Simulation summary

Q: What does PBEsol give for polar orthorhombic (Pca21) ZrO2 with La on 6.25% of the cation sites and compensating vacancies on 1.56% of the O sites ((111) film at -1% biaxial strain, one quasi-random Zr30La2O63 cell, uniform polarization reversal through the tetragonal structure) (remark: not checked against measurements)?
A: The ferroelectric switching barrier is 44.9 meV per formula unit, the energy offset of the reversed-polarization state from the starting state, without dopant migration is 38.6 meV per formula unit and the spontaneous polarization Ps (half the switched charge along c) is 46.5 μC/cm2.

Q: What does r2SCAN give for an O atom (bonded to 3 Ga and 1 Zn; 2.95 Å from the defect) at an O vacancy holding one H (charge -1; as H on metal; the missing O was bonded to 3 Ga; nearest metals Ga at 1.9 Å, Ga at 2.0 Å, Ga at 2.5 Å, Ga at 2.9 Å and Zn at 3.0 Å) in a-Ga-Zn-O (cation ratio Ga:Zn = 5:1) (remark: such values missed their lab check; a learned potential made the glass; metals trap two of the electrons; includes a lasting rearrangement of the glass)?
A: The ¹⁷O NMR quadrupolar coupling parameter C_Q is 3.42 MHz and the quadrupolar asymmetry parameter ηQ is 0.70.

Q: What does rev-vdW-DF2 give for SiH₂CH₃ adsorbed on the (131) surface of C54-phase TiSi₂ with mixed Si/Ti termination (lattice parameters a < b < c)?
A: The net Bader charge of the adsorbate is -0.34 e, the work-function difference between the surface with and without the adsorbate, one adsorbate per 1.11 nm² is 0.03 eV and the highest unscaled harmonic adsorbate frequency ω_max is 3025 1/cm.

Q: What does RPBE//rev-vdW-DF2 give for chd adsorbed on Ir(111) precovered with 1.9 (Cp) per nm² (1.61 nm² cell, chd: 1,3-cyclohexadiene) (remark: the same calculation in rev-vdW-DF2 missed its lab check on clean surfaces; the layer has a lower arrangement that the search missed; the clean surface's cell may differ in width)?
A: The adsorption energy difference from the bare surface (positive if weaker) is 0.60 eV.

Q: What does r2SCAN give for the O atom (of those within 4 Å) whose 1s level changes most at an O vacancy (charge +2) in amorphous In-Ga-Zn oxide (In:Ga:Zn = 1:3:2) (remark: such values missed their lab check; a learned potential made the glass; some sites include a lasting rearrangement of the glass)?
A: The unsigned ¹⁷O QCC (C_Q), avg. of 33 sites is 4.31 MHz, the unsigned ¹⁷O QCC (C_Q), min. over 33 sites is 1.90 MHz, the highest absolute value of C_Q(¹⁷O) across 33 sites is 7.03 MHz and the 1σ spread in the magnitude of C_Q(¹⁷O) across 33 sites is 1.36 MHz.

Task: estimate the r2SCAN result for a Zn atom (bonded to 4 O; 3.55 Å from the defect) at interstitial H (charge -1; as H on metal; nearest metals Zn at 1.6 Å, Zn at 2.4 Å, In at 2.7 Å, In at 3.3 Å and In at 3.4 Å) in a-In-Zn-O (cation ratio In:Zn = 2:1) (remark: not checked against measurements; a learned potential made the glass; usually not the lowest form at this charge; without the cell's charged background, about 0.2 eV higher per unit of positive charge; with the core hole its sign may differ).
Answer: ΔEB(Zn 1s, initial state) with respect to the pristine-film Zn average -0.06 eV and initial-state contribution to the Zn 1s binding energy shift, referenced to the same atom with no defect present -0.08 eV

Task: estimate the r2SCAN result for an As vacancy with added F near the interface of Al₂O₃ on GaAs(001) terminated by Ga (1.7 Å into the GaAs from interface 1, its upper cation-terminated (001) face against Al₂O₃) (remark: one site in one model; the defect moves or rebonds away from this site; includes a wider rearrangement of the stack; not checked against measurements).
Answer: Eb(F) at constant q = +2 (vs. free F atom, Eb > 0 means bound) 5.00 eV

Task: estimate the PBEsol result for the band of the antisymmetric C-H stretch of CH3 bonded to N (the higher in wavenumber of 2 such; 6 modes per cell) at the reacting site after the step Hf(NEtMe)4 → Hf(NEtMe)3* + NEtMe* on clean p(2×2)-reconstructed Ge(100) surface with asymmetric dimers (in-plane cell area of 1.3 nm²) (remark: another conformer than in r2SCAN+rVV10; the product may have lower forms).
Answer: mean length of the bonds involved in the stretch 1.106 angstrom

Q: What does DD-r²SCAN give for Al on Sn's site in rutile SnO2 (P42/mnm) (net spin 1 μB at charge 0 and 0 μB at charge -1) (remark: such values missed their lab check)?
A: The emission FWHM at 0 K for electron capture in charge state 0 is 0.56 eV.

Task: estimate the r2SCAN result for threefold-coordinated Si atom bonded to two Si and one O, close to the HfO₂/Si(001) interface (0.6 Å into the Si from interface 2, the lower (001) face of Si against HfO2, total charge 0, reaction: among the atoms of Si-F + H2O, a step that breaks Si-F, Hf-O, O-Hf, Hf-O and O-H and forms Si-O, O-Hf, O-H, Hf-F and Hf-O) (remark: one path at one site in one model; a more direct path may be much lower; an end point may not be fully relaxed; the products have a lower arrangement; not checked against measurements).
Answer: ETS − EFS 0.46 eV

Q: What does rev-vdW-DF2 give for the reaction SiH3N(CH3)2* → N(CH3)2* + SiH3* on Co/Si-terminated CoSi(100) precovered with 0.6 iPr-dad per nm² (1.56 nm² cell, iPr-dad: 1,4-diisopropyl-1,4-diazabutadiene) (remark: this method missed its lab check on clean surfaces' barriers; it may split as it lands; only an estimate, as no saddle converged)?
A: The activation energy from the adsorbed reactant is 1.13 eV.

Task: estimate the HSE06 on r²SCAN geometries result for an O atom (neighbours Zn at 1.82 Å (which has 4 O), Zn at 1.88 Å (4 O), Zn at 1.92 Å (4 O); 3.14 Å from the defect) at an O vacancy holding one H (charge +1; as H on metal; the missing O was bonded to 4 Zn; nearest metals Zn at 1.8 Å, Zn at 1.9 Å, Zn at 2.6 Å, Zn at 2.7 Å and Zn at 3.1 Å) in a-Ga-Zn-O (cation ratio Ga:Zn = 1:5) (remark: such values missed their lab check; a learned potential made the glass).
Answer: ¹⁷O NMR quadrupolar coupling parameter C_Q 4.62 MHz and quadrupolar asymmetry parameter ηQ 0.33

Q: What does LAK on r²SCAN geometries give for an In atom (neighbours O at 2.04, 2.13, 2.22, 2.43 and 2.60 Å; H at 1.79 Å; nearest metal Ga at 3.14 Å; 1.79 Å from the defect) at interstitial H (charge -1; as H on metal; nearest metals In at 1.8 Å, Ga at 1.9 Å, Ga at 2.3 Å, In at 2.6 Å and Ga at 3.7 Å) in amorphous phase of In-Ga-Zn-O with 3:2:1 cation stoichiometry (remark: such values missed their lab check, which had only other elements; a learned potential made the glass; usually not the lowest form at this charge; includes a lasting rearrangement of the glass)?
A: The C_Q(¹¹⁵In) is -364 MHz and the quadrupolar asymmetry parameter ηQ is 0.51.

Q: What does r2SCAN give for an In atom (bonded to 5 O; 2.76 Å from the defect) at interstitial H (charge +1; as a hydroxyl; nearest metals Zn at 2.3 Å, Zn at 2.3 Å, Zn at 2.6 Å, In at 2.6 Å and In at 2.8 Å) in a-In-Zn-O (cation ratio In:Zn = 1:1) (remark: such values missed their lab check, which had only other elements; a learned potential made the glass)?
A: The C_Q(¹¹⁵In) is -155 MHz and the quadrupolar asymmetry parameter ηQ is 0.27.

Q: What does r2SCAN give for an O atom (bonded to 2 In and 1 Zn; 3.87 Å from the defect) at an O vacancy with one H 3.2 Å away (charge -1; as H on metal; the missing O was bonded to 1 In, 1 Ga and 1 Zn; the metals nearest to the vacant site are In at 1.7 Å, In at 2.0 Å, In at 2.3 Å, Zn at 2.3 Å and Zn at 3.7 Å) in amorphous phase of In-Ga-Zn-O with 5:1:6 cation stoichiometry (remark: not checked against measurements; a learned potential made the glass; the structure isn't a minimum in HSE06; metals trap two of the electrons, and in HSE06 such forms are almost never as stable as charge +1; without the cell's charged background, about 0.2 eV higher per unit of positive charge; with the core hole its sign may differ)?
A: The ΔEB(O 1s, initial state) with respect to the pristine-film O average is -0.65 eV and the initial-state contribution to the O 1s binding energy shift, referenced to the same atom with no defect present is -0.10 eV.

Q: What does r2SCAN give for an O atom (bonded to 1 In and 2 Ga; 2.86 Å from the defect) at an O vacancy (charge +2; the missing O was bonded to 2 In and 1 Ga; nearest metals In at 2.5 Å, Ga at 2.6 Å, In at 2.6 Å, In at 3.2 Å and In at 3.5 Å) in amorphous phase of In-Ga-Zn-O with 4:1:1 cation stoichiometry (remark: such values missed their lab check; a learned potential made the glass; the sign means little, as η is near 1)?
A: The ¹⁷O NMR quadrupolar coupling parameter C_Q is 3.08 MHz and the quadrupolar asymmetry parameter ηQ is 0.94.

Task: estimate the rev-vdW-DF2 result for the elementary step CC(O)CC(CF₂)O* → CCCC(CF₂)O* + O* on the Al/Cu-terminated η2-CuAl(001) surface, with cell axes ordered b < c < a (remark: this method missed its lab check; the surface itself rearranges).
Answer: activation energy from the adsorbed reactant 1.09 eV

Task: estimate the r2SCAN result for the F-43m phase of BAs with Sn-for-B substitution at 3.12% of the B positions (doping level 1.1×10²¹ cm⁻³) (periodically repeated neutral dopants, lattice constants fixed at the undoped r2SCAN values, no SOC) (remark: the same calculation in HSE06 missed its lab check).
Answer: calculated energy gap change of the dopant-free host with an equal number of excess electrons in a homogeneous neutralizing background -0.010 eV, Drude effective mass of the pure host with as many conduction electrons on a homogeneous positive background 0.372 m_e and Drude plasma frequency of the pristine host with the same electron concentration and a uniform compensating background 2.06 eV

Task: estimate the r²SCAN+rVV10 result for a 6-atom Zn cluster on monolayer MoSe2 (lowest heaped or upright form).
Answer: minimum intra-cluster Zn-Zn bond length 2.52 angstrom, minimum distance to surface Se atoms 2.90 angstrom, cluster net charge from Bader analysis 0.40 e, total Hirshfeld spin moment of the cluster 0.0 Bohr magnetons and adhesion energy relative to the free cluster frozen in its supported geometry (positive = bound) 1.28 eV

Q: What does rev-vdW-DF2 give for antiparallel bilayer PbBr₂ (CdI₂ structure) in AbC AcB stacking (stacking sequence read from the bottom up, capital letters denote anions) (remark: not checked against measurements; sensitive to the choice of valence shells)?
A: The interlayer gap Δz between the interfacial atomic planes is 2.954 angstrom.

Task: estimate the r²SCAN+rVV10 on rescaled rev-vdW-DF2 geometries result for C diffusion into the Al-terminated Al₃Ta(110) surface (1.4 × 10¹⁴ C atoms/cm², from the preferred adsorption site to the preferred site up to 2.15 Å below the surface) (remark: not checked against measurements).
Answer: overall ΔE‡ (no ZPE correction) 1.17 eV

Task: estimate the HISS result for the F-In pair (F_O–In_Hf) in baddeleyite-type HfO₂ (O site surrounded by 3 Hf atoms averaging 2.08 Å away, m_tot(q = +1) = 1 μB, m_tot(q = 0) = 0 μB) (remark: the host also self-traps holes; such values missed their lab check).
Answer: optical ionization energy (vertical) for hole detrapping from charge +1 2.30 eV

Q: What does LDA give for a parallel bilayer of CdI2-type ZnBr2 on PtSe2 sliding from AbC AbC to AbC BcA stacking (stacking listed bottom to top, anions in uppercase, layers strained to a common in-plane lattice constant) (remark: not checked against measurements; the LDA lacks long-range dispersion)?
A: The interlayer binding energy (in AbC BcA stacking) is 9.52 meV/Å².

Q: What does transition-state theory on rev-vdW-DF2//r²SCAN+rVV10 give for the reaction Si3H8(g) + H* → Si2H5* + SiH4(g) (exchange with a surface group; the molecule's Si atom gives one of its own H atoms to the leaving group, and takes the surface's) at a surface Si atom on Si(111):H (in-plane supercell area of 1.15 nm²) (remark: not checked against measurements)?
A: The log10(kf/s⁻¹) at 800 °C starting from the adsorbed pre-reaction complex is 4.7 and the log10(kf/s⁻¹) at 1000 °C starting from the adsorbed pre-reaction complex is 5.9.